SrMgZn (P-6m2), Cd substituting for Zn, 1 in 12 / rev-vdW-DF2 / near-Fermi-level density of states (DOS, window half-width ≈ 0.4 eV): 0.761 states/eV per atom
Al4CoCuNi2 (P4mm), neutral Ni vacancy (VNi) (site 1 of 2), cell size N_atoms = 32 / r²SCAN / near-Fermi-level density of states (DOS, window half-width ≈ 0.4 eV): 0.320 states/eV per atom / spin polarisation in the vicinity of the Fermi level: 5.44 % / net μ_spin per cell: 2.322 μ_B / highest spin magnetic moment among all atomic sites: 0.849 μ_B
AuPt (P6_3/mmc) / HSE / near-Fermi-level density of states (DOS, window half-width ≈ 0.4 eV): 0.430 states/eV per atom
OS5Si2Sr2 (I4/mmm) / GGA-PBEsol / near-Fermi-level density of states (DOS, window half-width ≈ 0.4 eV): 0.352 states/eV per atom
GeSi7Sn4 (Cm), neutral Si vacancy (VSi) (site 2 of 7), cell size N_atoms = 36 / r²SCAN+SOC / near-Fermi-level density of states (DOS, window half-width ≈ 0.4 eV): 0.156 states/eV per atom
Mo2N6TaW3 (P3m1) / r²SCAN / near-Fermi-level density of states (DOS, window half-width ≈ 0.4 eV): 0.643 states/eV per atom
Ca2Pt4GaSi3 (C222), In substituting for Si (5-fold site), 1 in 9 / GGA-PBEsol / near-Fermi-level density of states (DOS, window half-width ≈ 0.4 eV): 0.430 states/eV per atom
CoO2Pt delafossite, substitutional Ga on the Pt site (GaPt), 1-in-7 replacement / AM05+U (remark: doubtful) / near-Fermi-level density of states (DOS, window half-width ≈ 0.4 eV): 0.196 states/eV per atom
Sr2AuGe3 (Fmmm), Pb substituting for Ge (site 2 of 2), 1 in 12 / mTASK / near-Fermi-level density of states (DOS, window half-width ≈ 0.4 eV): 0.169 states/eV per atom
CoPt3Se8 (R-3m), substitutional Pd on the Pt site (PdPt), dopant: Pd, 16.7% / HSE / near-Fermi-level density of states (DOS, window half-width ≈ 0.4 eV): 0.254 states/eV per atom
As2GaSe3Y6 (C2/m), neutral C in an interstitial position (C_i), cell size N_atoms = 36 / HSE / near-Fermi-level density of states (DOS, window half-width ≈ 0.4 eV): 0.205 states/eV per atom
Cu3Mg2Ni (R-3m), substitutional Al on the Mg site (AlMg), 1-in-8 replacement / GGA-PBEsol / near-Fermi-level density of states (DOS, window half-width ≈ 0.4 eV): 0.393 states/eV per atom
Mg5YPt (Cmcm), Ni substituting for Pt, 1 in 6 / HSE / near-Fermi-level density of states (DOS, window half-width ≈ 0.4 eV): 0.402 states/eV per atom
AuHfZn4 (Cmmm) / r²SCAN / near-Fermi-level density of states (DOS, window half-width ≈ 0.4 eV): 0.335 states/eV per atom
Cu4Si4Y3 (C2/m), substitutional Zn on the Cu site (ZnCu), 1-in-12 replacement / optB88-vdW / near-Fermi-level density of states (DOS, window half-width ≈ 0.4 eV): 0.214 states/eV per atom
AuCa2CuP2 (P-6m2), neutral antisite Au on the Ca sublattice (AuCa), cell size N_atoms = 24 / LDA (remark: doubtful: the average over energy may be far from the value at the Fermi level itself, and can even change the other way) / near-Fermi-level density of states (DOS, window half-width ≈ 0.4 eV): 0.133 states/eV per atom
La2ScIr4Ga3 (C222), Y substituting for La, 1 in 6 / r²SCAN / near-Fermi-level density of states (DOS, window half-width ≈ 0.4 eV): 0.513 states/eV per atom
Te3Ti (P-1) / rVV10 / near-Fermi-level density of states (DOS, window half-width ≈ 0.4 eV): 0.419 states/eV per atom
delta3-MoN, substitutional Re on the Mo site (ReMo) (site 1 of 2), 1-in-16 replacement / r²SCAN / near-Fermi-level density of states (DOS, window half-width ≈ 0.4 eV): 0.350 states/eV per atom
CaCu2Ge (P6_3/mmc) / SCAN / near-Fermi-level density of states (DOS, window half-width ≈ 0.4 eV): 0.332 states/eV per atom
Au2Ba3In7 (R-3m), substitutional Ga on the Au site (GaAu), dopant: Ga, 25% / MS-B86bl / near-Fermi-level density of states (DOS, window half-width ≈ 0.4 eV): 0.446 states/eV per atom
Zr3S4Te2 (P3m1), neutral Zr vacancy (site 2 of 3), 36-atom cell / HSE06+D3(BJ) (remark: doubtful: the cell, or its vacuum, may be too small for this result) / near-Fermi-level density of states (DOS, window half-width ≈ 0.4 eV): 0.117 states/eV per atom
ZrV6MnFe (Cm) / LDA / near-Fermi-level density of states (DOS, window half-width ≈ 0.4 eV): 1.052 states/eV per atom
Al2N3Ti5 (R-3m), neutral antisite Al on the Ti sublattice (AlTi) (site 2 of 3), cell size N_atoms = 40 / mBEEF / near-Fermi-level density of states (DOS, window half-width ≈ 0.4 eV): 0.426 states/eV per atom